Calculated properties

WC predicts that a 2D sheet of Mo1 Nb1 Te4 has a density of states within about 0.2 eV of the Fermi energy of 0.734 states/eV per atom.

DFT-PBE gives Au3 In3 Zr2 (space group Amm2, #38) a density of states within about 0.2 eV of the Fermi energy of 0.535 states/eV per atom.